Computed values

HSE06 run on Mg4 S3 Se2 Zn1 in #8 finished: highest zone-center phonon frequency of the computed cell = 360.0 cm-1, mixing energy relative to Zn5S3Se2 and Mg5S3Se2 in the Cm structure = 9.367 meV per atom
HSE06 run on Al1 Bi2 O6 Sc1 in #146 finished: highest zone-center phonon frequency of the computed cell = 724.1 cm-1, mixing energy relative to BiAlO3 and BiScO3 in the R3c structure = 11.80 meV per atom
MACE-MPA-0+D3(BJ) (machine-learned potential) run on Ca1 Mg1 O8 Y4 in #38 finished: highest zone-center phonon frequency of the computed cell = 598.3 cm-1
HSE06 run on Al1 N6 Sc1 Y4 in #12 finished: highest zone-center phonon frequency of the computed cell = 629.4 cm-1
GGA-PBEsol run on tetragonal LiBO2 finished: highest zone-center phonon frequency of the computed cell = 958.6 cm-1
GGA-PBEsol run on Cs2 Pb1 Sb2 Sn1 in #6 finished: highest zone-center phonon frequency of the computed cell = 153.9 cm-1, mixing energy relative to CsSnSb and CsPbSb in the P3m1 structure = 0.696 meV per atom
r²SCAN run on Pt4Ge4Te3S in R3 finished: highest zone-center phonon frequency of the computed cell = 280.6 cm-1, mixing energy relative to PtGeTe and PtGeS in the P213 structure = 46.05 meV per atom
r²SCAN run on Au4 Mg2 S7 Se1 in #1 finished: highest zone-center phonon frequency of the computed cell = 372.9 cm-1, mixing energy relative to MgAu2Se4 and MgAu2S4 in the I41/a structure = 0.702 meV per atom
GGA-PBEsol run on Pb1 S1 Se1 in #31 finished: highest zone-center phonon frequency of the computed cell = 374.4 cm-1
r²SCAN run on F1 H2 Na3 in #139 finished: highest zone-center phonon frequency of the computed cell = 920.9 cm-1
HSE06 run on Cl2 Pb3 Si1 in #12 finished: highest zone-center phonon frequency of the computed cell = 308.6 cm-1
PET-OMat-S+D3(BJ) (machine-learned potential) run on MgVBr4 in P2/m finished: highest zone-center phonon frequency of the computed cell = 282.0 cm-1
GFN1-xTB (tight binding) run on ordered Sn0.25Si0.75 in #31 finished: highest zone-center phonon frequency of the computed cell = 477.9 cm-1
HISS run on As1 In1 O4 in #65 finished: highest zone-center phonon frequency of the computed cell = 866.2 cm-1
HSE06 run on Cd2 Mg1 Te4 Zn1 in #8 finished: highest zone-center phonon frequency of the computed cell = 257.5 cm-1, mixing energy relative to MgCdTe2 and ZnCdTe2 in the Cm structure = 4.072 meV per atom
PBE0+SOC run on Ba1 Bi1 Cs1 in #129 finished: highest zone-center phonon frequency of the computed cell = 106.2 cm-1